Simulation summary

transition-state theory on rev-vdW-DF2//r2SCAN+rVV10 (no better than guessing on published processes) predicts that the initial uptake of tricarbonyl(trimethylenemethane)ruthenium after the inhibitor (dimethylamino)trimethylsilane (100 Pa; a layer with a one-molecule gap in each cell wherever it stays) on bare Mo(110) versus amorphous SiO2 with 4.1 OH per nm² (precursor at 10 Pa) (remark: this method missed its lab check on sticking probabilities; first steps on ideal surfaces, not a film's selectivity; one patch of a glass that a learned potential made; the limits are for a further step that takes 1 s or no time; the reference surface relaxed to a lower form; the slab has a lower form; this approach missed its lab check on selectivity; uptake on Mo(110) may be too high; uptake on SiO2 is rough) has a lower limit of log10 of the uptake-rate ratio Mo(110)/SiO₂ at 250 °C of 16.8 and an upper bound on log10 of the uptake-rate ratio, Mo(110) to SiO₂, at 250 °C of 19.3.